Computed values

| Crystal | Symmetry | Case | Theory | Result |
|---|---|---|---|---|
| NbNi2Zn3 | P4/mmm | - | r2SCAN | a-axis lattice constant 2.845 Å; unit cell dimension c 9.627 Å; volumetric mass density 8.659 g/cm^3; average distance from each atom to its closest neighbor 2.524 Å |
| WSSe | R3m, no. 160 | (0001) plane strained biaxially by +1% | r2SCAN+D3(BJ) | a-axis lattice constant 3.267 Å; unit cell dimension c 18.92 Å; volumetric mass density 8.398 g/cm^3; average distance from each atom to its closest neighbor 2.456 Å; minimum distance from W to its nearest neighbors 2.419 Å; longest W–X distance (X = first-shell neighbor) 2.532 Å |
| AuVTi$_{2}$ | Ama2, no. 40 | - | r2SCAN | a-axis lattice constant 5.008 Å; cell parameter along the b axis 7.074 Å; unit cell dimension c 7.046 Å; volumetric mass density 9.144 g/cm^3; average distance from each atom to its closest neighbor 2.562 Å |
| Bi$_{4}$Ga$_{4}$CdTe | R3m, no. 160 | (11$\bar{2}$0) plane strained biaxially by -1.5% | r2SCAN | a-axis lattice constant 4.478 Å; unit cell dimension c 54.70 Å; volumetric mass density 7.016 g/cm^3; average distance from each atom to its closest neighbor 2.723 Å; minimum distance from Cd to its nearest neighbors 2.821 Å; longest Cd–X distance (X = first-shell neighbor) 2.839 Å |